Computed values

Ba₆P₃N in R3̄, no. 148 / r2SCAN+rVV10 / C15 3.9 GPa
V₄Ru₅Ir in C2/m, no. 12 / r2SCAN / C11 433 GPa / C12 220 GPa / C13 192 GPa / C22 421 GPa / C23 215 GPa / C33 451 GPa
EuPdGe in P2₁/c, no. 14 / r2SCAN / C46 1.6 GPa
TiRhAuZn in P4mm, no. 99 / r2SCAN / C11 220 GPa / C12 112 GPa / C13 145 GPa / C33 194 GPa / C44 71.1 GPa / C66 60.5 GPa